Calculated properties

| formula | symmetry | system | functional | remark | electron effective mass m* [m0] |
|---|---|---|---|---|---|
| ordered WSe₁.₇₅S₀.₂₅ | Cm, monoclinic | under biaxial strain of -3% in the (001) plane, other dimensions fixed | PBE+D3(BJ) | doubtful | 0.40 |
| Al1 B3 N4 | Imm2, orthorhombic | - | rVV10 | - | 0.92 |
| natroxalate (NaCO₂) | - | +1% strain along the [010] axis, no transverse cell relaxation | WC | - | 2.90 |
| ordered Ba₀.₅Sr₀.₅ZrO₃ | Amm2, orthorhombic | under biaxial strain of +3.6% in the (001) plane, other dimensions fixed | r²SCAN | - | 0.63 |
| ordered WS₀.₅Se₀.₅Te | P3m1, trigonal | +1.5% equibiaxial strain in (0001) | r²SCAN+D3(BJ) | - | 0.55 |
| ordered In₀.₂₅Ga₀.₇₅S | P3m1, trigonal | +2% equibiaxial strain in (0001) | rev-vdW-DF2 | - | 0.15 |
| Pb1 S1 Se1 Zn1 | P3m1, trigonal | uniaxial [1-100] strain of +0.75% | vdW-DF2 | doubtful: the gap is so narrow that the bands may be inverted | 0.13 |
| Cl5 K1 Sn2 | I4/mcm, tetragonal | under 2 GPa | LDA | - | 0.41 |
| ordered Mg₀.₃₇₅Cd₀.₅Hg₀.₁₂₅S | Pm, monoclinic | - | GLLB-SC | - | 0.23 |
| ordered As₂Se₁.₅S₁.₅ | - | isolated sheet, uniaxial Δa/a_0 = +2%, with a the shortest lattice vector | r²SCAN | doubtful: the differences between the cells may be largely numerical noise or rounding | 1.05 |
| Cs2 I2 Ni3 P2 | Fmm2, orthorhombic | under 2 GPa | GGA-PBEsol | doubtful | 0.69 |
| ordered Na₀.₅Li₀.₅CoO₂ | P2/m, monoclinic | - | GGA-PBE | - | 1.68 |
| ordered Ga₀.₇₅Al₀.₂₅Te₀.₁₂₅Se₀.₈₇₅ | P3m1, trigonal | - | PBE+D3(BJ) | - | 0.37 |
| Ge3 Hf1 O8 | Cmmm, orthorhombic | - | r²SCAN | - | 0.31 |
| Hf2 La1 O7 Sc1 | C2/c, monoclinic | C2 atomic arrangement with 33% mixed pairs | GGA-PBEsol | - | 0.57 |
| LuGaAl2O6 | C2/m | - | GGA-PBEsol | - | 0.37 |
| Br2 Ca1 I1 Rb1 | Pmma, orthorhombic | - | GGA-PBE | - | 0.35 |
| Al1 Nb2 O8 Sc1 | Cm, monoclinic | cell parameters taken from LuAlNb₂O₈ | rSCAN | - | 1.24 |
| AsTaO4 | Cmmm | - | GGA-PBEsol | - | 0.32 |
| rhombohedral lanthanum aluminate | - | under biaxial strain of +1.6% in the (0001) plane, other dimensions fixed | optB88-vdW | - | 1.11 |
| normal spinel magnesium orthotitanate | Fd-3m, cubic | - | GGA-PBEsol | doubtful | 2.64 |
| ordered CdSe₀.₂₅Te₀.₇₅ | Pmm2, orthorhombic | -4.5% equibiaxial strain in (100) | r²SCAN+rVV10 | - | 0.09 |
| Be1 Mg1 O2 | P3m1, trigonal | - | r²SCAN | - | 0.43 |
| Mo3 S5 Te1 | - | isolated sheet | r²SCAN+rVV10 | - | 0.70 |
| CdCl2-type NiCl2 | R-3m | - | LDA (VWN)+U | doubtful | 1.85 |
| Lu1 O3 Y1 | P3m1, trigonal | under 10 GPa | PW91 | - | 0.82 |
| Ge1 O6 Sc2 Ti1 | R3, rhombohedral | under biaxial strain of +2% in the (0001) plane, other dimensions fixed | GGA-PBEsol | - | 2.51 |
| O5 Sb1 Ta1 | Pmc2₁, orthorhombic | - | rSCAN | - | 0.49 |
| YIn2BN4 | I4/mmm | - | r²SCAN | - | 0.10 |
| Al2 As3 Ga4 P3 | P3m1, trigonal | - | GGA-PBE | - | 0.12 |
| Ba1 Hf2 O6 Pb1 | Pmm2, orthorhombic | - | GGA-PBEsol | - | 0.93 |
| pyrochlore silver tantalate | Fd-3m, cubic | -2.4% equibiaxial strain in (110) | GGA-PBE | - | 0.42 |